When adsorbed atomic silicon on Si/Ti-terminated Ti₅Si₃(0001) (supercell area of 1.44 nm²) is calculated with RPBE//rev-vdW-DF2 (remark: not checked against measurements; at best metastable in rev-vdW-DF2; its magnetic state may differ from rev-vdW-DF2's; the program warned about an electronic state), the ΔE_f per adsorbate at 19.4 nm^-2 vs. SiH₄(g) and H₂(g), mean is 0.11 eV.